First-principles data

formula, space group, method, remark, result
LaSc2ZnN, P4/mmm, MACE-MPA-0 (machine-learned potential), -, Hill shear modulus 43.82 GPa; Young's modulus E in the Hill approximation 112.0 GPa; elastic stiffness c11 138.8 GPa; elastic stiffness c12 75.51 GPa; elastic stiffness c13 46.41 GPa; elastic stiffness c33 144.1 GPa
InGa6P7, "I-4m2, tetragonal", PET-OMat-S (machine-learned potential), -, Hill shear modulus 45.32 GPa; Young's modulus E in the Hill approximation 112.6 GPa; elastic stiffness c11 140.2 GPa; elastic stiffness c12 25.16 GPa; elastic stiffness c13 52.04 GPa; elastic stiffness c33 116.0 GPa
Tl2NaLaF6, "I4/m, tetragonal", LDA, doubtful, harmonic mean of the directional hole effective masses 2.409 m₀
HgZnSn2Sb4, Aem2, r2SCAN, -, mass per unit volume 6.162 g/cc; ⟨dNN⟩ 2.710 Å; cell length a 9.090 Å; lattice parameter b 9.084 Å; unit-cell edge length c 12.93 Å